At the DFT (r2SCAN) level, SiO2 (No. 137) shows a net magnetization of 0.00 μB per atom.

At the r2SCAN+rVV10 level, Ag3AuSb4Te4 (No. 7) shows a net magnetization of 0.00 μB per atom.

According to strained cells' levels (r2SCAN, without spin-orbit coupling), alpha-As2Te3 (temperature: 600, bands: hse06, carriers: electrons, doping: 19) has a conduction-band deformation potential of 3.2 eV.

According to DFT (r2SCAN), the (001) GaHf2TaO8 surface (No. 121) has a surface energy per unit area of 1.16 J/m2.

At the DFT (r2SCAN) level, ZnAl2Si4P2S (R3m) shows an elastic shear modulus of 53 GPa and an elastic modulus (E) of 132 GPa.

According to DFT (r2SCAN), Ti7TaC8 (No. 225) has a K0 of 274 GPa.

At the r2SCAN+rVV10 level, CuCl2 (No. 58) shows an elastic shear modulus of 14 GPa and an elastic modulus (E) of 36 GPa.

At the hybrid DFT (HSE06) level, KSbSeS (No. 9) shows a theoretical Eg^dir of 1.92 eV and a theoretical band gap including spin-orbit coupling of 1.86 eV.

At the r2SCAN, for the best-conducting or the mean polarisation level, TiW5Re2 (No. 166) (remark: above a zero of ε1 at 1.84 eV that is too damped to count) shows a lowest plasmon energy (best-conducting or mean polarization) of 16.01 eV.

At the at 0 K, r2SCAN level, trigonal LiNbO3 shows a maximum clamped Pockels coefficient r^S of 27.03 pm/V, a maximum clamped EO figure of merit n³r/εr (εr in the field direction) of 11.14 pm/V and a clamped Pockels figure of merit n³r maximised over direction of 284.2 pm/V.

According to DFT (r2SCAN), the (001) Na2Mg2Al(PO4)3 surface (No. 45) (remark: may be polar) has a surface energy per unit area of 1.59 J/m2.

At the DFT (r2SCAN) level, Na3Y2ScS6 (No. 12) shows a density ρ of 3.07 g cm⁻³, a decomposition energy (negative if stable) of 8 meV per atom and a cohesive energy (E_coh) of 4.86 eV atom⁻¹.

At the DFT (r2SCAN) level, BaMgSc2Al2Si2O12 (No. 5) shows a density ρ of 3.66 g cm⁻³ and a cohesive energy (E_coh) of 6.50 eV atom⁻¹.

According to DFT (r2SCAN), PtAlGe (No. 216) has a K0 of 141 GPa.

At the r2SCAN+rVV10 level, K2SnSbCl (No. 156) shows an elastic shear modulus of 15 GPa and an elastic modulus (E) of 37 GPa.

At the full matrix elements in PBEsol, on HSE06's bands level, zinc-blende BP (F-43m) shows a full-matrix-element hole mobility of 1100 cm²/(V s).